Computed values

With RPA@PBEsol//r2SCAN+rVV10, we obtain for H2O adsorbed on Si0.5Ge0.5(100)-(2×1), with one H on each dimer atom (coverage 0.82 per nm², intact) (remark: not checked against measurements; one random arrangement of the alloy) an adsorption energy (negative if bound) of -0.16 eV.
Calculations on the aqueous conversion of [SbCl4(H2O)]⁻ (distorted square pyramidal, singlet) to [SbCl4]⁻ (seesaw, singlet) (balanced by liquid water) with LC-ωPBE-D3(BJ)/SMD//B3LYP-D4 with no outer waters (remark: not checked against measurements) yield a standard Gibbs energy change at 25 °C of -13.6 kJ/mol.
Calculations on beta1-NiZn (space group P4/mmm) ((101) top surface, current along [010], single crystal with fully diffuse surfaces) with r2SCAN + a Boltzmann size-effect model (remark: not checked against measurements; its bulk resistivity comes from a calculation that missed its lab check) yield a square-wire resistivity at 295 K (5 nm wide) of 43.1 μΩ cm, a square-wire resistivity at 295 K (10 nm wide) of 24.0 μΩ cm and a square-wire resistivity at 295 K (20 nm wide) of 14.2 μΩ cm.
With DD-PBE0, we obtain for interstitial H in amorphous Ga2O3 (mean over sites) (remark: a learned potential made the glass; not checked against measurements) a lowest single-hop barrier (charge +1, the proton moves to another O) of 0.70 eV and a lowest single-hop barrier (charge -1, from H on metal to a hydroxyl) of 1.46 eV.
With transition-state theory on r2SCAN+rVV10, we obtain for the reaction SiMe3(NMe2) → SiMe3* + NMe2* (SiMe3(NMe2) = (dimethylamino)trimethylsilane) on molybdenum (110) surface with an ordered (2×1) oxygen adlayer in three-fold hollows at half-monolayer coverage (1.12 nm² cell, gas at 10 Pa) (remark: this method missed its lab check on sticking probabilities) a log10 of the prefactor of the reaction from the adsorbed state in s⁻¹ (250 °C) of 11.7 and a log10 of the rate constant of the reaction from the adsorbed state in s⁻¹ (250 °C) of 6.3.
Calculations on the reaction OH* + benzotriazole → C6H4N3* + H2O on methylated a-SiO$_{2}$ slab modeling SiOCH, bearing 2.8 Si-CH$_{3}$ groups and 1.4 OH groups per nm² (1.45 nm² cell) with optB88-vdW//r2SCAN+rVV10 (remark: r2SCAN+rVV10 missed its lab check on barriers; one patch of a glass that a learned potential made; the slab may have a lower form) yield an activation barrier (from the adsorbed state) of 1.46 eV and a transition-state energy (relative to the separated reactants) of 0.41 eV.
Calculations on *CFCOH → *CFCO + *H over Rh(211) with harmonic transition-state theory on rev-vdW-DF2 (remark: this method missed its lab check on barriers) yield a log10 of the forward rate constant in s⁻¹ (200 °C) of 6.2, a log10 of the forward rate constant in s⁻¹ (300 °C) of 7.4, a log10 of the forward rate constant in s⁻¹ (400 °C) of 8.3, a log10 of the backward rate constant in s⁻¹ (300 °C, per site at unit coverages) of 3.5 and a log10 of the reaction probability per collision from the gas (300 °C) of 0.0.
Calculations on interstitial F in amorphous In-Ga-O with an In/Ga atomic ratio of 1/5 (mean over 8 sites with 1 In + 1 Ga around the defect's anion, Fermi level at the conduction band minimum, against ½F2) with DFT-HSE06 (remark: a learned potential made the glass; not checked against measurements) yield a formation energy (charge -1) of -3.36 eV.
Calculations on the first transition state in the aqueous cleavage of the Si-O bond of Si(OH)-O at a corner of the prism Si6O9, on the edge between its two triangles, whose other corners bear H (a cluster model of SiO2) by HF (3 further explicit waters, etchant at 1 mol/L, associative path; at this point: Si-F forms) with B3LYP-D4/C-PCM yield a Si-O distance (bond to the leaving group) of 1.643 Å, a magnitude of the imaginary frequency of 184 cm-1, a Si-F distance (forming bond) of 2.267 Å and an angle between the forming bond and the bond to the leaving group of 82 degrees.
With ωB97M-V//ωB97X-D3(BJ), we obtain for the pre-reaction complex of the gas-phase protolysis WCl$_{5}$ + N$_{2}$H$_{4}$ → W(NH$_{2}$NH)Cl$_{4}$ + HCl (doublet) (remark: not checked against measurements; strong spin-orbit coupling is left out) an enthalpy at 298 K relative to the separated reactants of -128.3 kJ/mol.
Calculations on the gas-phase reaction Si2Cl6 → SiCl4 + SiCl2 with r2SCAN+rVV10//PBE0-D3(BJ) (remark: the same calculation in ωB97M-V missed its lab check on main-group barriers) yield an activation enthalpy at 298 K (one step) of 189.4 kJ/mol.
With DFT-r2SCAN, we obtain for an O atom (bonded to 2 In and 1 Ga; 3.47 Å from the defect) at an O vacancy holding one H (charge +1; as H on metal; the missing O was bonded to 1 In and 2 Ga; nearest metals Ga at 1.8 Å, Ga at 2.2 Å, In at 2.3 Å, In at 3.2 Å and Ga at 3.2 Å) in amorphous In-Ga oxide (In:Ga = 3:1) (remark: not checked against measurements; a learned potential made the glass; without the cell's charged background, about 0.2 eV higher per unit of positive charge; with the core hole its sign may differ) an initial-state O 1s binding-energy shift (relative to its element's mean in the defect-free film) of -0.07 eV and an initial-state O 1s binding-energy shift (relative to the same atom without the defect) of 0.02 eV.
With B3LYP-D4/C-PCM, we obtain for In-N cleavage by H$_{3}$PO$_{4}$(aq) in a model of InN in alkali (cluster: [In(OH)$_{3}$-NH$_{2}$]⁻) (3 further explicit waters, etchant at 1 mol/L, a path on which the metal first binds the new group) (remark: this method missed its lab check; the metal has fewer neighbors than in many solids, so may react far more easily than its film; the metal may hold too few waters; ωB97M-V's barriers on metals are below measured ones) a Gibbs energy rise at 25 °C (between the two points that set ωB97M-V's barrier) of 53.0 kJ/mol.
Calculations on the gas-phase reaction Zr(NHtBu)(NMe2)3 → Zr(NH2)(NMe2)3 + Me2C=CH2 with CCSD(T)//PBE0-D3(BJ) (remark: not checked against measurements) yield a reaction enthalpy at 298 K of 72.4 kJ/mol.
With ωB97X-D3(BJ), we obtain for gaseous CHI2⁻ (singlet, anion of: diiodomethyl radical) a Hirshfeld charge on the C atom of -0.36 e, a Hirshfeld charge on the H atom of -0.01 e and a Hirshfeld charge on each I atom of -0.31 e.
Calculations on MgO (space group Fm-3m) with r2SCAN+rVV10 with PBEsol's Born charges and ε∞ (remark: r2SCAN+rVV10 misses the rise in permittivity seen in real (Be,Mg)O films) yield a static permittivity (at 0 K) of 9.5.
With DFT-HSE06, we obtain for La on Mo's site in free-standing monolayer 2H-MoS2 (remark: a lower bound, as the guest's own compounds aren't counted; not checked against measurements) a formation energy when neutral (Mo-rich, with La from double-hcp La) of 2.87 eV and a formation energy when neutral (S-rich, with La from double-hcp La) of -0.06 eV.
With r2SCAN+rVV10, we obtain for the reaction [C6H6N]* + Ru(EtCp)2 → EtCp* + [C6H6N]Ru(EtCp) (Ru(EtCp)2 = bis(ethylcyclopentadienyl)ruthenium) at a full inhibitor layer of aniline (bound by aniline → C6H6N* + ½ H2; 5.4 per nm²), less one molecule per cell, on bare (111) face of copper (1.48 nm² cell) (remark: not checked against measurements; a surface atom is drawn up, over an unknown barrier) a reaction energy (from the separated reactants to the separated products) of 4.37 eV.
Calculations on VO(OiPr)3 adsorbed on hydroxylated α-Al2O3(0001), with 15.3 bridging OH per nm² (coverage 0.73 per nm², intact) with HSE06-D3//r2SCAN+rVV10 (remark: not checked against measurements) yield an adsorption energy (negative if bound) of -1.69 eV.
With CCSD(T)//ωB97X-D3(BJ), we obtain for the gas-phase dissociative electron attachment e⁻ + GaEtCl → GaEt + Cl⁻ (remark: not checked against measurements) a thermochemical threshold energy at 0 K of -0.57 eV.
Calculations on (Ca, Ta) co-doped layered hexagonal GaN with 33.3% Ca and 16.7% Ta on the cation sites, layers held flat (stress-free, one quasi-random Ga24Ca16Ta8N48 cell) with DFT (LDA) (remark: not checked against measurements) yield a lattice constant a of 3.642 Å and a lattice constant c of 4.449 Å.
Calculations on fcc iridium(111) electrodes sandwiching roughly 10 Å of melt-quenched W$_{2}$N (the lowest in energy of 3 small samples, listed from the bottom up, close-packed rows parallel, the two leads aligned) with DFT-r2SCAN (remark: a learned potential made the glass) yield a net Bader charge per area of the lower Ir of -5.1 e/nm², a net Bader charge per area of the W2N of 10.6 e/nm² and a net Bader charge per area of the upper Ir of -5.6 e/nm².
Calculations on the Si vacancy at the Si core of the Frank partial of vacancy type in SiC (space group #186) (4H polytype, Burgers vector 1/4[0001], line along ⟨11-20⟩, fault plane (0001), lowest core structure found, one defect per 12.3 Å of line) with DFT-r2SCAN (remark: a neighbour fills the vacancy at the core or in the bulk) yield a distance of its best site from the core's centre (charge +1) of 0.8 Å.
Calculations on Cd replacing Ga (Cd$_{Ga}$) in GaN with DFT-HSE06 (remark: may be too deep; not checked against measurements) yield an emission width at 300 K (electron capture at charge 0) of 0.39 eV.